Simulation summary

the reaction NH3* → NH2* + H* on Rh(211) precovered with 1.7 hfac per nm², 1.78 nm² cell, hfac: hexafluoroacetylacetonate; rev-vdW-DF2 (remark: this method missed its lab check on clean surfaces' barriers; the layer has a lower arrangement that the search missed; the search may have missed a lower arrangement of the layer); Ea from the adsorbed reactant: 1.16 eV; Ea,rev (from separately adsorbed products): 1.14 eV
CH3OH* → CH3O* + H* on Ir(111) precovered with 2.9 PF3/nm², supercell area of 1.03 nm²; RPBE//rev-vdW-DF2; Ea from the adsorbed reactant: 1.08 eV; Ea,rev (from separately adsorbed products): 0.66 eV; ΔΔE_TS (covered − clean, each vs. gas phase): 0.29 eV